Calculated properties

Compound & Space group & Case & Functional & Remark & Result \\
\hline
α-quartz SiO₂ & P3₂21 & B substitutional on Si next to a Mg substitutional on Si, most stable configuration of each charge state & r2SCAN & the supercell may bias an open shell's anisotropy; not checked against measurements & slope of the formation energy with tensile biaxial strain in the (001) plane (charge 0) -10 meV/%; slope of the formation energy with tensile strain under uniaxial stress along [100] (charge 0, minimum over orientations) -50 meV/%; slope of the formation energy with tensile strain under uniaxial stress along [100] (charge 0, maximum over orientations) 45 meV/% \\
a-Si₃N₄ with NH₂ and NH surface densities of 4.3 and 4.3 nm⁻² & - & band of the N-H stretch of weakly hydrogen-bonded NH bonded to Hf and two Si (one mode per cell) at the reacting site after the step N-H* + Hf(NMe2)4 → N-Hf(NMe2)3* + HNMe2, slab model with a cell area of 1.2 nm² & rev-vdW-DF2 & one small patch, and a learned potential made the glass; the product may have lower forms & mean length of the stretching bonds 1.039 Å \\
amorphous In-Ga-Zn oxide (In:Ga:Zn = 4:2:3) & - & O atom (bonded to 1 In and 3 Zn; 2.91 Å from the defect) at interstitial H (charge -1; as H on metal; nearest metals Zn at 1.6 Å, In at 2.0 Å, Zn at 2.7 Å, Zn at 2.8 Å and Zn at 3.1 Å) & HSE06 on r2SCAN geometries & such values missed their lab check; a learned potential made the glass; usually not the lowest form at this charge; includes a lasting rearrangement of the glass & quadrupole coupling C_Q of ¹⁷O 1.63 MHz \\
the reaction CH3CH(CH3)OH* → CH3CH(CH3)O* + H* on Mo(110) precovered with 8.0 Cl per nm² & - & 1.12 nm² cell & RPBE//rev-vdW-DF2 & any barrier to entering the layer is left out & energy of the transition state relative to the gas-phase reactant 1.65 eV \\
Si DB with Si_2O backbonding near the HfO₂/Si(001) interface & - & 0.4 Å into the Si from interface 1, the upper (001) face of Si against HfO2, total charge 0, reaction: Si• + HCl → Si-Cl + H & r2SCAN & one path at one site in one model; the released atom ends up bonded, not free; a doubtful saddle; no saddle lies above both ends; more than one step, with one saddle converged; r2SCAN's zero-point terms may not suit the hybrids; not checked against measurements & energy of the transition state relative to the neutral dangling bond alone and HCl in the gas 0.99 eV \\
single Ti adatom on monolayer h-BN under 1.5% of biaxial tension & - & - & transition-state theory on HSE06//r2SCAN+rVV10 with r2SCAN+rVV10's prefactor & the same calculation in r2SCAN+rVV10 missed its lab check on barriers & rate per path of hopping in the easiest direction (25 °C) 4.4e+09 s⁻¹; rate per path of hopping in the easiest direction (100 °C) 1.9e+10 s⁻¹; rate per path of hopping in the easiest direction (250 °C) 9.8e+10 s⁻¹; rate per path of hopping in the easiest direction (400 °C) 2.5e+11 s⁻¹ \\
amorphous GaZnO_x (Ga/Zn = 2/1) & - & Ga atom (bonded to 5 O; 3.17 Å from the defect) at interstitial H (charge -1; as H on metal; nearest metals Ga at 1.5 Å, Zn at 2.2 Å, Ga at 2.7 Å, Ga at 3.2 Å and Zn at 3.7 Å) & r2SCAN & not checked against measurements; a learned potential made the glass; usually not the lowest form at this charge; without the cell's charged background, about 0.2 eV higher per unit of positive charge; with the core hole its sign may differ & initial-state Ga 1s binding-energy shift (relative to its element's mean in the defect-free film) -0.24 eV; initial-state Ga 1s binding-energy shift (relative to the same atom without the defect) -0.09 eV \\
monoclinic HfO₂ & - & S substitutional on O next to a Sn substitutional on Hf, charge -2, on the O site with 3 Hf at 2.04 to 2.14 Å, atom: S with 4 Hf at 2.38 to 3.13 Å, 1 Sn at 2.65 Å and 8 O at 2.65 to 3.04 Å, part of the defect & PBEsol ΔSCF on r2SCAN geometries & such values missed their lab check, which had only other elements & core-level S 2p binding-energy shift (relative to S on O's site at charge 0) -0.50 eV \\
alpha-Al₂O₃ & R3̄c & Os substitutional on Al, charge +3, spin 1, about C1 symmetry, nucleus: O with 3 Al at 1.92 to 2.13 Å and 1 Os at 1.96 Å, 1.96 Å from the atom with the most spin & HSE06 & - & isotropic ¹⁷O hyperfine coupling a -3.40 MHz; axial ¹⁷O hyperfine coupling b (A∥ = a + 2b) 4.34 MHz; quadrupole coupling eQVzz/h of ¹⁷O -3.66 MHz; field-gradient asymmetry η 0.86; net spin on the atom (in its Voronoi cell) 0.092 electrons; net s spin on the atom (in its PAW sphere) 0.001 electrons \\
amorphous Ga-Zn oxide (Ga:Zn = 5:1) & - & O atom (neighbours Ga at 1.82 Å (which has 4 O), Ga at 1.90 Å (4 O), Zn at 2.03 Å (4 O)), defect-free, quenched sample 4 & r2SCAN ΔSCF & not checked against measurements; a learned potential made the glass & core-level O 1s binding-energy shift (relative to its element's mean in the defect-free film) 0.00 eV \\
vapor-phase oxidative addition (OA) step Pt(CH₃)₂(CO)₂ + CH₃CH₂I → Pt(C₂H₅)(CH₃)₂I(CO)₂ & - & - & ωB97X-D3(BJ) & - & activation entropy at 298 K and 1 bar (from separated reactants, singlet path) -179.6 J/(mol K); zero-point contribution to the activation enthalpy (from separated reactants, singlet path) -0.8 kJ/mol \\
missing oxygen atom in amorphous In-Sn-Zn oxide with In, Sn and Zn in the atomic ratio 4:1:1 & - & site-averaged, EF at the CBM, relative to ½O₂ & DD-PBE0 & a learned potential made the glass; not checked against measurements & formation energy (charge +2) 2.43 eV \\
4H-SiC & P63mc & Al on C's site, on the hexagonal site of C, net spin 1 μB at charge 0 and 0 μB at charge -1, in a metastable form at charge -1 & HISS + one-dimensional multiphonon theory with HSE06 coupling & the same atoms are lower as another defect; other routes probably dominate; such values missed their lab check badly, and real capture can be far faster & direct multiphonon capture cross-section at 300 K (electron capture at charge 0) 6.8e-21 cm² \\
V at the Ru(0001)/β-Si₃N₄(0001) coincidence interface & - & substitutional at the Ru site under greatest compression, 1.58 nm² per solute, 25:3 supercell matching, rotation 30°, in-plane strain in Si₃N₄ of 2.6% and 2.6% & r2SCAN & not checked against measurements; an idealized interface, with no sites tried inside the Si3N4 & segregation energy from a substitutional site in bulk Ru (negative if bound) -0.53 eV \\
silicon (100) surface, initially bare with p(2×2) buckled dimers, with 6.8 × 10¹⁴ S atoms/cm² adsorbed & - & removal of one surface atom as SiS(g), in-plane supercell area: 1.18 nm2 & r2SCAN+rVV10 & not checked against measurements; a rebuilt layer, which a real surface needn't reach; an upper bound & removal energy (at the easiest site found, with any ligands taken from the surface) 4.31 eV \\
CoH(PF₃)(ads) → Co(PF₃)(ads) + H(ads) on CoSi₂(110) with mixed Co/Si termination & - & - & optB88-vdW//rev-vdW-DF2 & this method puts whole depositions too far uphill & reaction energy (each species adsorbed separately) -0.69 eV \\
N5 Ta4 & I4/m & B trapped at a vacancy of N, most stable of the nonequivalent N vacancy sites, B neighboring 5 Ta & r2SCAN & - & vibrational energy ħω of B in the fixed host (lowest of three modes) 59 meV; vibrational energy ħω of B in the fixed host (middle of three modes) 101 meV; vibrational energy ħω of B in the fixed host (highest of three modes) 107 meV \\
Rh(CH₂CHCH₂)(CO)₂ adsorbed on Si-terminated MnP-type RhSi(011) (axes b < a < c) precovered with 7.6 I per nm² & - & periodic surface cell of 1.58 square nanometres & RPBE//rev-vdW-DF2 & the same calculation in rev-vdW-DF2 missed its lab check on clean surfaces; an adsorbed state may be short-lived; it binds differently on the clean surface & change in adsorption energy from the clean surface (positive if weaker) 1.39 eV \\
clean W(110) & - & Cl atom (bonded to Si, and to W of the surface; one of 2 alike) of intact adsorbed Si(nPr)Cl3, adsorbate coverage of 0.88 per nm² & RPBE ΔSCF on r2SCAN+rVV10 geometries & not checked against measurements; at best metastable, as a reacted form is lower & core-level Cl 2p3/2 binding-energy shift (relative to Cl bonded to Si in gaseous Si(nPr)Cl3, after adding the adsorbate-free surface's work function) -0.92 eV \\
alpha-quartz GeO2 & P3121 & Br on O's site & G0W0@r2SCAN + r2SCAN relaxation energies & an unsure finite-size correction; the carriers may be the host's own; a charge may not be stable; the host's gap may be too narrow; not converged with the cell's size; not checked against measurements & transition level above valence band (+3/+1) 1.09 eV \\
hydroxylated wz-ZnO(0001) (5.6 μ-OH nm⁻²) & - & surface Zn atom (bonded to 3 O, and to N of the adsorbate; 1.4 Å below the adsorbate-free surface's top heavy atom; one of 2 alike) beside intact adsorbed N2H4, adsorbate coverage of 0.92 per nm² & r2SCAN+rVV10 & the slab has an unscreened polarization field; a bond of the surface opens & shortest bond length Zn-O 1.94 Å; longest bond length Zn-O 1.97 Å; bond length Zn-N (to the adsorbate) 2.13 Å \\
reaction Cu(Me-amd)* → Cu(CH3NC(CH3)NCH2)* + H* on Al-terminated θ-CuAl2(001) precovered with 21.9 Cu per nm² & - & 1.46 nm² cell, Me-amd: N,N'-dimethylacetamidinate & RPBE//rev-vdW-DF2 & the surface itself rearranges; the layer rearranges into a lower form than its reference; an adsorbed state may be short-lived; the layer has a lower arrangement that the search missed; counts from the reactant's rearranged layer; the top may be too high, as its layer is in a higher form than the reactant's; the layer is metastable & activation barrier from the adsorbed reactant 1.79 eV \\
C2* → 2 C* on the Si-terminated Mo₅Si₃(110) surface & - & - & harmonic transition-state theory on optB88-vdW//rev-vdW-DF2 & the same calculation in rev-vdW-DF2 missed its lab check on barriers & log10 of the forward rate constant in s⁻¹ (200 °C) -5.2; log10 of the forward rate constant in s⁻¹ (300 °C) -2.1; log10 of the forward rate constant in s⁻¹ (400 °C) 0.1; log10 of the backward rate constant in s⁻¹ (300 °C, per site at unit coverages) -1.6 \\
thermal ALD of Cu on Cu(111) from Cu(hfac)(cod), then O2, then H2 & - & doses: 10 Pa for 2 s then 100 Pa for 10 s then 100 Pa for 10 s, with 5 s purges, cod: 1,5-cyclooctadiene, hfac: hexafluoroacetylacetonate & a mean-field microkinetic model on rev-vdW-DF2 (worse than guessing on published processes) & this model missed its lab check; the precursor already loosens a ligand as it lands; the model has no sink for the precursor's carbon, so any that stays limits growth; saturation is unsure, as dense layers rebuild the surface; no growth of Cu, with solid C favoured; that may be false, as this functional puts deposition too far uphill & net Cu growth per cycle (100 °C) 0.00 atoms/nm² \\
stibnite (Sb₂S₃) & - & Ga substitutional on Sb, 4c Wyckoff site, 5 S neighbors, mean distance 2.70 Å & r2SCAN+rVV10 & - & Bader charge of the Ga atom (defect charge 0) 1.33 e; Bader charge of the Ga atom (defect charge -2) 0.65 e \\
first intermediate in the aqueous cleavage of the Ti-N bond of TiF3-NHTi(OH)3 (a cluster model of the oxidised surface of a nitride of Ti) by HO2⁻ (keeping its O-O bond) & - & 3 further explicit waters, etchant at 1 mol/L, a path on which the metal first binds the new group; at this point: with the bond whole and a new group other than water on the metal & ωB97M-V/SMD//B3LYP-D4 & - & Ti-N Wiberg bond order (bond to the leaving group) 0.50; intrinsic atomic orbital charge on the central Ti 1.60 e; intrinsic atomic orbital charge on the leaving N -0.96 e \\
reaction Ru(PhEt)(chd)* → Ru(chd)* + PhEt* on Ru(0001) precovered with 7.5 CO per nm² & - & 1.59 nm² cell, PhEt: ethylbenzene, chd: 1,3-cyclohexadiene & harmonic transition-state theory on RPBE//rev-vdW-DF2 & DFT didn't follow the whole path; the saddle is mainly another motion than the bond's breaking; may be too fast, as any rise to the separated fragments isn't counted; the reactant is unbound in this method, so this means little & log10 of the forward rate constant in s⁻¹ (200 °C) -2.9; log10 of the forward rate constant in s⁻¹ (300 °C) -0.2; log10 of the forward rate constant in s⁻¹ (400 °C) 1.7 \\
dissociation of adsorbed CCHCHCHCHC into adsorbed CCHCHCCHC and H on Mo/Si-terminated tetragonal MoSi₂(110) & - & - & harmonic transition-state theory on RPBE//rev-vdW-DF2 & the barrier may be too low, as DFT didn't follow the whole path & log10 of the forward rate constant in s⁻¹ (200 °C) 4.4; log10 of the forward rate constant in s⁻¹ (300 °C) 6.0; log10 of the forward rate constant in s⁻¹ (400 °C) 7.1; log10 of the backward rate constant in s⁻¹ (300 °C, per site at unit coverages) 5.7 \\
AlN(101̄0) surface with one terminal Al-F bond per top-layer Al and one terminal N-H bond per top-layer N & - & etch step *Al + *NH2 + HBr(g) → *Al-Br + NH3(g) (HBr turning NH2 into NH3; once the site has reacted with 1 HBr), lateral cell size: 0.93 nm² & r2SCAN+rVV10 & not checked against measurements; other bonds change too; the reference surface relaxed to a lower form & reaction energy (from the separated reactants to the separated products, at the best site found) 0.50 eV \\
vacuum-separated ZrO₂ (001) slab containing 8 cation planes and constructed from the non-centrosymmetric orthorhombic structure (space group Pca2_1) & - & polar axis [001], no adsorbates, faces labeled by the initial (as-cut) polarization direction & r2SCAN+rVV10 & not checked against measurements; the film left that phase as it relaxed, and what it became depends on the search & mean bond length of O bound to 4 cations (at the polarization's negative face) 2.25 Å; mean Bader charge of O bound to 4 cations (at the polarization's negative face) -1.38 e \\
unsupported ultrathin film of rutile-phase TiO₂ (P42/mnm) consisting of 6 cation planes parallel to (110) & - & 2×1, no adsorbates, 1 Al_Ti + 1 F_O / 38 Å², dopants mid-film & one-shot HSE06 on r2SCAN+rVV10 orbitals and geometries & not checked against measurements; one-shot gaps come out too wide in this compound; the k-mesh can miss a band edge & electron affinity (face with the higher vacuum level) 4.60 eV; electron affinity (face with the lower vacuum level) 4.39 eV; calculated band gap (counting any surface states) 3.8 eV \\
the reaction CH3CHCH3* → CH3CCH3* + H* on Al/Cu-terminated η2-CuAl(001) (axes b < c < a) & - & - & r2SCAN+rVV10//rev-vdW-DF2 & not checked against measurements & reaction energy (each species adsorbed separately) 0.88 eV \\